Computed values

- wurtzite ZnO (space group P63mc), Mo on Zn's site, charge +2, 2 unpaired electrons, no free-carrier scattering, 1e20 defects/cm³: r²SCAN + T-matrix and Boltzmann transport (remark: this method missed its lab check on dopants that give free carriers; the defect's scattering is probably a little low; leaves out scattering by the defect's spin or reorientation; rough, as an atom is too loosely held to be harmonic; its structure depends on the supercell's size) average inverse phonon lifetime due to defects at 1.5 THz 88 ns⁻¹, average inverse phonon lifetime due to defects at 2 THz 27 ns⁻¹, average inverse phonon lifetime due to defects at 3 THz 61 ns⁻¹, average inverse phonon lifetime due to defects at 4 THz 60 ns⁻¹
- Sn(NMe2)4 adsorbed on bare θ-TaN(0001), ending in Ta, coverage 1.12 per nm², intact: r²SCAN+rVV10 (remark: this method missed its lab check; the surface is metastable, as it has a lower form; at best metastable, as a reacted form is lower in r2SCAN+rVV10) adsorption energy (negative if bound) -1.30 eV
- decomposition step of surface-bound cyclic C(CH2CH3)(O)CHCCHCH to cyclic C(CH2CH3)(O)CHCCCH plus adsorbed H on Ir(100): r²SCAN+rVV10//rev-vdW-DF2 (remark: the same calculation in rev-vdW-DF2 missed its lab check) forward barrier Ea,fwd, referenced to the adsorbed reactant 0.49 eV
- the gas-phase dissociative ionization e⁻ + AlMe2(NMe2) → AlMe2 + NMe2⁺ (rearranged) + 2 e⁻: B2GP-PLYP-D3(BJ)//ωB97X-D3(BJ) (remark: not checked against measurements) thermodynamic threshold (T = 0 K) 9.80 eV
- the gas-phase reaction RuO4 + SiCl(OSiH3)3 → RuO3(OSi(OSiH3)3)Cl, second reactant: a molecular model of a chloride; surface modeled: silica: transition-state theory with Eckart tunneling on ωB97M-V//ωB97X-D3(BJ) (remark: not checked against measurements) log10 P_rxn (per collision, T = 100 °C, high-pressure limit) -24.8, log10 P_rxn (per collision, T = 200 °C, high-pressure limit) -20.8, log10 P_rxn (per collision, T = 300 °C, high-pressure limit) -18.2, log10 P_rxn (per collision, T = 400 °C, high-pressure limit) -16.3
- amorphous Al3O3N with one added Rh atom, defect charge +2, EF at mid-gap, mean over cells (lowest-energy site in each): PBEsol on r²SCAN geometries (remark: not checked against measurements; a learned potential made the glass) solution energy referenced to bulk Rh 3.55 eV, solution energy relative to a free Rh atom -3.13 eV
- CoCp(CO)2 adsorbed on Si-terminated CoSi2(111) precovered with 2.7 N(CH3)2 per nm², supercell area of 1.49 nm²: RPBE//rev-vdW-DF2 (remark: the same calculation in rev-vdW-DF2 missed its lab check on clean surfaces) adsorption energy E_ads (negative = bound) 0.66 eV, coverage-induced change in adsorption energy from the clean surface (positive if weaker) 0.61 eV
- clean Ta(110), ordered monolayer of the phosphonic acid C12H24F3O3P (R-PO(OH)2 → RPO3H* + ½ H2, R = 12,12,12-trifluorododecyl), molecules packed at 3.26 per nm², 1 to a cell: r²SCAN+rVV10 on rev-vdW-DF2 geometries (remark: this kind of calculation missed its lab check; such changes were mostly too negative) work function shift relative to the uncoated surface -2.03 eV
- isolated Al adatom on Al(111) with in-surface Mo at a concentration of 1/4 ML: RPBE (remark: not checked against measurements; the added element's arrangement is assumed) lowest hopping diffusion barrier 0.459 eV, exchange diffusion barrier with a surface atom 0.103 eV
- ScAl7N8 (space group Cm, monoclinic), lithium at an interstitial site, alloy with ordered site occupancies: HSE06 (remark: a lower state may be missing; this method missed its lab check on levels) ZPL (h⁺ capture at q = 0) 5.12 eV, relaxation energy for hole capture in charge state 0 1.07 eV, mean phonon energy of the q → q + 1 hole-capture transition with q = 0 73 meV, lower bound on the Huang–Rhys factor S for hole capture in charge state 0 14.6, classical hole capture barrier from the configuration coordinate diagram (initial charge 0) 3.83 eV, emission maximum assuming radiative hole capture by a center of charge 0 4.05 eV
- amorphous indium-zinc oxide (1:1 In:Zn), In atom (with a share of the trapped electrons; neighbours O at 2.08, 2.09 and 2.10 Å; nearest metal Zn at 2.60 Å; 1.22 Å from the defect) at an O vacancy (charge 0; the missing O was bonded to 1 In and 2 Zn; nearest metals In at 1.2 Å, Zn at 1.8 Å, Zn at 1.8 Å, In at 3.4 Å and Zn at 3.5 Å): r²SCAN (remark: a learned potential made the glass) change in s-orbital occupation in the atomic sphere relative to the same atom in the defect-free structure 0.10
- a-InGaZnO (In:Ga:Zn = 3:2:1), In atom (bonded to 6 O; 2.79 Å from the defect) at interstitial H (charge +1; as a hydroxyl; nearest metals In at 2.3 Å, In at 2.5 Å, In at 2.6 Å, Zn at 2.7 Å and In at 2.8 Å): r²SCAN (remark: such values missed their lab check, which had only other elements; a learned potential made the glass) QCC C_Q for In-115 228 MHz, quadrupolar asymmetry parameter ηQ 0.44
- Fe interstitial in carbon-doped oxide (SiCOH) with CH3:Si = 2:3, charge q = +1, average of all cells: r²SCAN+rVV10 on r²SCAN geometries (remark: not checked against measurements; the glass is a bond-switching model) barrier for 10 Å migration out of its deepest site 0.84 eV
- SiCHCH2* → CH2CH* + Si* step on a θ-CuAl2(101) slab with mixed Al/Cu termination: rev-vdW-DF2 TS C···Si distance (bond cleavage) 2.59 Å, ν_imag of the transition state (magnitude, slab frozen) 154 cm-1, net Bader charge on the adsorbate in the activated complex -2.42 e, zero-point energy correction to the forward activation energy -0.05 eV
- the aqueous cleavage of the Sn-O bond of Sn(OH)3-OZn(OH)(H2O)2 (a cluster model of an oxide of In, Ga, Zn or Sn, such as IGZO or ITO) by H2O2 (keeping its O-O bond), 3 further explicit waters, etchant at 1 mol/L, an alternative to the lowest path found, a path on which the metal first binds the new group: PBE0-D3(BJ)/SMD//B3LYP-D4 (remark: this method missed its lab check; the metal has fewer neighbors than in many solids, so may react far more easily than its film; the metal may hold too few waters; ωB97M-V's barriers on metals are below measured ones; forms with a further bridge, which can be much lower, were left out) activation free energy at 25 °C (largest rise from the reactants or any earlier minimum) 47.1 kJ/mol
- OH-terminated m-HfO2(001) (7.6 bridging OH nm⁻²), Cl atom (in Cl5Si2; bonded to Si, and to Hf of the surface) of the adsorbed product of the step O-H* + Si2Cl6 → O-Si(SiCl3)Cl2* + HCl (SiCl3 = trichlorosilyl), θ = 0.95 nm⁻²: HSE06 ΔSCF on r²SCAN+rVV10 geometries (remark: its lab check passed, but had no case like this; the product may have lower forms) Cl 2p3/2 core ionization energy (relative to the vacuum level of the surface with no adsorbate, calibrated using one experimental peak) 204.67 eV